Calculated properties

Mo2STe3 (#12), 2D slab, 4 monolayers; rVV10; ionization potential: 4.4 eV
(11-20) MgCd3S2Se2 surface (#160), 6.3 Å thin film; r²SCAN; ionization potential: 6.0 eV
(11-20) β-tin telluride surface, 8.9 Å thin film; GGA-PBEsol; ionization potential: 4.4 eV
(100) red lead surface (#55), 13.6 Å thin film; HISS; ionization potential: 7.0 eV
Ba2AuP (R3m), (11-20) surface, 4.6 Å film; HSE; ionization potential: 3.3 eV
(11-20) YTlSSe surface (#186), 8.0 Å thin film; HISS; ionization potential: 5.2 eV
(11-20) Li4SrAs2 surface (#166), 8.7 Å thin film; r²SCAN; ionization potential: 3.8 eV
(001) cesium borohydride surface (#216), 14.4 Å thin film; HISS; ionization potential: 7.8 eV
strontium dithionate (#146), 2D slab, 2 monolayers; N12-SX; ionization potential: 9.1 eV
(11-20) KBiSeTe surface (#160), 4.4 Å thin film; GAM; ionization potential: 4.4 eV
GaAlSe3, sheet; HISS; ionization potential: 7.1 eV
HgZn3STe3 (P3m1), (11-20) surface, 10.6 Å film; HSE; ionization potential: 5.5 eV
(11-20) Sc2In3N5 surface (#160), 7.0 Å thin film; LDA; ionization potential: 4.8 eV
(100) CsAgCl2 surface (#129), 5.0 Å thin film; GGA-PBEsol; ionization potential: 5.7 eV
(11-20) Sr2AsCl surface (#166), 11.1 Å thin film; TASK; ionization potential: 3.2 eV
(11-20) La2FeSnO6 surface (#148), 11.6 Å thin film; HSEsol (remark: not the ground state); ionization potential: 5.7 eV
CsSrBr3 (R3c), (11-20) surface, 8.4 Å film; PBEsol+D3(BJ); ionization potential: 6.3 eV
(11-20) InAlAsSb surface (#156), 8.6 Å thin film; GGA-PBEsol; ionization potential: 5.0 eV
(11-20) SrHOCl surface (#186), 6.2 Å thin film; HISS; ionization potential: 7.5 eV
Ge2SeTe, 2D slab, +0.75% in-plane biaxial strain; GGA-PBEsol (remark: doubtful); ionization potential: 4.3 eV
(100) Hg3SeTe2 surface (#119), 4.5 Å thin film; GGA-PBEsol; ionization potential: 5.1 eV
(010) Sc2Zr2O7 surface (#12), 13.3 Å thin film; r²SCAN; ionization potential: 7.0 eV
(11-20) Cd3HgTe4 surface (#156), 11.5 Å thin film; r²SCAN; ionization potential: 5.5 eV
Ga2SeS (#44), 2D slab, 2 monolayers; vdW-DF2; ionization potential: 5.9 eV
(11-20) HgSnSe surface (#156), 6.2 Å thin film; HSE; ionization potential: 5.1 eV
ThS2 (Fm-3m), (111) surface, 11.4 Å film; HSE; ionization potential: 6.8 eV
(010) InGaBP3 surface (#8), 5.5 Å thin film; LDA; ionization potential: 5.4 eV
(001) Li9BiSb2 surface (#71), 13.9 Å thin film; WC; ionization potential: 3.6 eV
(110) CsLiSeO4 surface (#216), 8.6 Å thin film; r2SCAN+rVV10; ionization potential: 7.0 eV
(001) rubidium silanide surface (#11), 13.2 Å thin film; TASK; ionization potential: 4.4 eV
(001) BiGaO3 surface (#54), 5.0 Å thin film; HISS; ionization potential: 6.4 eV
K2Se5 (C2/m), (010) surface, 12.4 Å film; GGA-PBEsol; ionization potential: 4.5 eV